* a-InGaZnO₄, O atom (bonded to 1 In, 1 Ga and 2 Zn; 3.41 Å from the defect) at an O vacancy holding one H (charge +1; as H on metal; the missing O was bonded to 1 In, 1 Ga and 1 Zn; nearest metals Ga at 1.7 Å, Zn at 2.1 Å, In at 2.3 Å, Zn at 2.8 Å and Zn at 3.0 Å): r²SCAN (remark: such values missed their lab check; a learned potential made the glass) quadrupole coupling C_Q of ¹⁷O 2.72 MHz, field-gradient asymmetry η 0.24